DFT results

- W in Im-3m, #229, free-standing 1.79 nm thick (110) film, decomposed using atomic-sphere projections, conduction along [1-1-1] at 300 K, film of 8 atomic planes: r²SCAN fraction of the ballistic conductance carried by layer 1 from the top 20.4 %, fraction of the ballistic conductance carried by layer 2 from the top 9.8 %, fraction of the ballistic conductance carried by layer 3 from the top 10.1 %, fraction of the ballistic conductance carried by layer 4 from the top 9.7 %
- CoSi<sub>2</sub> in Fm-3m, #225, free-standing 1.23 nm thick (111) film, 12 atomic layers thick, terminated on each side by Si 0.77 Å above the next Co plane before relaxation, ordered top-side Cl adsorption at 8.2×10¹⁴ atoms/cm², [10-1] transport at 300 K, resolved by projection onto atom-centered spheres: r²SCAN fraction of the ballistic conductance carried by layer 12 from the top (Si) 4.6 %
- Mo in Im-3m, #229, free-standing 1.69 nm diameter [100] nanowire, 45 atoms/cell, 300 K, I ∥ wire axis, site-projected within atomic spheres: r²SCAN G<sub>undercoordinated</sub>/G<sub>total</sub> (ballistic) 66.0 %
- Cu in Fm-3m, #225, free-standing 5.06 nm thick (110) film, decomposed using atomic-sphere projections, conduction along [1-10] at 300 K, film of 40 atomic planes: r²SCAN fraction of the ballistic conductance carried by layer 7 from the top 2.5 %, fraction of the ballistic conductance carried by layer 8 from the top 2.5 %, fraction of the ballistic conductance carried by layer 9 from the top 2.5 %, fraction of the ballistic conductance carried by layer 10 from the top 2.5 %, fraction of the ballistic conductance carried by layer 11 from the top 2.5 %, fraction of the ballistic conductance carried by layer 12 from the top 2.5 %
- AlNi in Pm-3m, #221, free-standing 1.29 nm thick (100) film, 9-atomic-layer slab, Al termination on both surfaces, ordered N overlayer adsorbed on the upper one at a coverage of 6.1 atoms/nm², 300 K, current ∥ [010], atomic-sphere projection: r²SCAN fraction of the ballistic conductance carried by layer 6 from the top (Ni) 19.7 %, fraction of the ballistic conductance carried by layer 7 from the top (Al) 1.9 %, fraction of the ballistic conductance carried by layer 8 from the top (Ni) 20.5 %, fraction of the ballistic conductance carried by layer 9 from the top (Al) 3.5 %
- Al<sub>2</sub>Cu in I4/mcm, #140, free-standing 2.83 nm thick (110) film, 27 atomic layers thick, Al surface and Cu subsurface layers 0.77 Å apart on each side before relaxation, [001] transport at 300 K, resolved by projection onto atom-centered spheres: r²SCAN fraction of the ballistic conductance carried by layer 13 from the top (Al) 1.6 %, fraction of the ballistic conductance carried by layer 14 from the top (Cu) 8.0 %
- NiSi<sub>2</sub> in Fm-3m, #225, free-standing 1.14 nm thick (110) film, decomposed using atomic-sphere projections, conduction along [1-10] at 300 K, film of 6 atomic planes: r²SCAN proportion of the total ballistic conductance G<sub>bal</sub> on the Ni and Si atoms of plane 1 from the top 22.2 %, proportion of the total ballistic conductance G<sub>bal</sub> on the Ni and Si atoms of plane 2 from the top 16.1 %, proportion of the total ballistic conductance G<sub>bal</sub> on the Ni and Si atoms of plane 3 from the top 11.7 %
- RuAl in Pm-3m, free-standing 3.13 nm thick (100) film, 21 atomic layers, both faces Al-terminated, 300 K, current along [010], by projection on atomic spheres: r²SCAN fraction of the ballistic conductance carried by layer 1 from the top (Al) 0.3 %, fraction of the ballistic conductance carried by layer 2 from the top (Ru) 4.9 %, fraction of the ballistic conductance carried by layer 3 from the top (Al) 0.3 %, fraction of the ballistic conductance carried by layer 4 from the top (Ru) 10.1 %, fraction of the ballistic conductance carried by layer 5 from the top (Al) 0.4 %, fraction of the ballistic conductance carried by layer 6 from the top (Ru) 11.3 %
- Ir in Fm-3m, #225, free-standing 1.33 nm thick (111) film, decomposed using atomic-sphere projections, conduction along [10-1] at 300 K, film of 6 atomic planes: r²SCAN fraction of the ballistic conductance carried by layer 1 from the top 19.5 %, fraction of the ballistic conductance carried by layer 2 from the top 16.4 %, fraction of the ballistic conductance carried by layer 3 from the top 14.1 %
- NiSi in Pnma, #62, free-standing 1.84 nm thick (010) film, decomposed using atomic-sphere projections, conduction along [100] at 300 K, film of 11 atomic planes: r²SCAN proportion of the total ballistic conductance G<sub>bal</sub> on the Ni and Si atoms of plane 1 from the top 12.0 %, proportion of the total ballistic conductance G<sub>bal</sub> on the Ni and Si atoms of plane 2 from the top 8.7 %, proportion of the total ballistic conductance G<sub>bal</sub> on the Ni and Si atoms of plane 3 from the top 8.1 %, proportion of the total ballistic conductance G<sub>bal</sub> on the Ni and Si atoms of plane 4 from the top 8.3 %, proportion of the total ballistic conductance G<sub>bal</sub> on the Ni and Si atoms of plane 5 from the top 8.6 %, proportion of the total ballistic conductance G<sub>bal</sub> on the Ni and Si atoms of plane 6 from the top 8.4 %
- AlCo in Pm-3m, #221, free-standing 1.2 nm thick (110) film, 6-atomic-layer slab, ordered O adsorption on the top side at 8.9 × 10¹⁴ atoms/cm², conduction along [001] at 300 K, site-projected within atomic spheres: PBEsol proportion of the total ballistic conductance G<sub>bal</sub> on the Al and Co atoms of plane 6 from the top 22.2 %